Task: estimate the ωB97M-V//ωB97X-D3(BJ) result for gaseous Ti(OH)3⁻ (singlet, anion of: trihydroxotitanium).
Answer: electronic energy difference (triplet minus singlet) 0.23 eV

Task: estimate the PBE0-D3(BJ)//ωB97X-D3(BJ) result for gaseous PtF3⁻ (singlet, anion of: platinum trifluoride).
Answer: electronic energy difference (triplet minus singlet) 0.33 eV

Q: What does r2SCAN-D4//ωB97X-D3(BJ) give for gaseous HfClBr2⁻ (singlet, anion of: dibromochlorohafnium)?
A: The electronic energy difference (triplet minus singlet) is 0.16 eV.

Q: What does B2GP-PLYP-D3(BJ)//ωB97X-D3(BJ) give for gaseous Cu(CO)⁻ (singlet, in loosely held pieces, anion of: carbonylcopper) (remark: a ground state's spin is unsure)?
A: The electronic energy difference (triplet minus singlet) is 0.44 eV.

Task: estimate the PBE0-D3(BJ)//ωB97X-D3(BJ) result for gaseous PtCp(OH) (name: (cyclopentadienyl)(hydroxo)platinum).
Answer: electronic energy difference (triplet minus singlet) 0.39 eV

Q: What does r2SCAN-D4//ωB97X-D3(BJ) give for gaseous Ni(NH3) (name: amminenickel) (remark: a ground state's spin is unsure)?
A: The electronic energy difference (triplet minus singlet) is -0.10 eV.

Q: What does ωB97M-V//ωB97X-D3(BJ) give for gaseous Ta(OEt)2⁺ (singlet, cation of: diethoxotantalum) (remark: a ground state's spin is unsure; spin-contaminated)?
A: The electronic energy difference (triplet minus singlet) is 0.10 eV.

Task: estimate the ωB97M-V//ωB97X-D3(BJ) result for gaseous HfCp(NMe2) (name: (cyclopentadienyl)(dimethylamido)hafnium) (remark: spin-contaminated).
Answer: electronic energy difference (triplet minus singlet) 0.31 eV

Task: estimate the B2GP-PLYP-D3(BJ)//ωB97X-D3(BJ) result for gaseous Ti(OtBu)3⁻ (singlet, anion of: tris(tert-butoxo)titanium).
Answer: electronic energy difference (triplet minus singlet) 0.33 eV

Task: estimate the PBE0-D3(BJ)//ωB97X-D3(BJ) result for gaseous Ni(N2) (name: (dinitrogen)nickel).
Answer: electronic energy difference (triplet minus singlet) 0.26 eV

Task: estimate the B2GP-PLYP-D3(BJ)//ωB97X-D3(BJ) result for gaseous HfCp(OH) (name: (cyclopentadienyl)(hydroxo)hafnium).
Answer: electronic energy difference (triplet minus singlet) 0.19 eV

Q: What does ωB97M-V//ωB97X-D3(BJ) give for gaseous CrOCl3⁺ (singlet, cation of: trichlorooxochromium)?
A: The electronic energy difference (triplet minus singlet) is 0.67 eV.